First-principles data

We ran HSEsol on orthorhombic MgPb<sub>3</sub>S<sub>3</sub>Se (space group Amm2) and found that its calculated band gap is 0.75 eV.
When monoclinic CrLiNaSe<sub>4</sub>Ti (space group P2/m) is calculated with PBEsol+DMFT, the calculated band gap is 0.00 eV.
When bulk CdSnO3 (perovskite) is measured, the band gap is 3.0 eV. When a monoclinic cadmium metastannate(010) slab (space group P2<sub>1</sub>/m) (9.8 Å slab) is calculated with HSEsol, the calculated band gap is 2.30 eV.
We ran PBEsol+DMFT on tetragonal CuNb<sub>2</sub>Sb<sub>3</sub> (copper niobium antimonide) (space group P-4m2) and found that its calculated band gap is 0.00 eV.
We ran r²SCAN+rVV10 on monoclinic WHfTe<sub>4</sub> (tungsten hafnium telluride) (space group Cm) and found that its calculated band gap is 0.00 eV.
When a trigonal Pd-Ni-In compound PdNiIn<sub>3</sub>(10-10) slab (space group P-3m1) (15.4 Å slab) is calculated with PBEsol, the calculated band gap is 0.00 eV.
When the (110) surface of Hf6N5 (space group C2/m) (4.6 Å film) is calculated with HSE06, the calculated band gap is 0.00 eV.
We ran HSEsol on a trigonal ordered Sr<sub>0.5</sub>Ca<sub>0.5</sub>Si<sub>2</sub>(11-20) slab (space group P-3m1) (3.9 Å slab) and found that its calculated band gap is 0.33 eV.
We ran HISS on the (11-20) surface of RuTlTeO6 (space group P312) (10.5 Å film) and found that its calculated band gap is 0.34 eV.
When the (010) surface of TiBi2 (space group Fddd) (5.1 Å film) is calculated with HSE06, the calculated band gap is 0.00 eV.
We ran r²SCAN+SOC on Ca4AlSn3 (space group I4/mcm) and found that its calculated band gap is 0.00 eV.
When an orthorhombic AlAsGaSb(010) slab (space group Pmc2<sub>1</sub>) (21.6 Å slab) is calculated with TASK, the calculated band gap is 0.97 eV.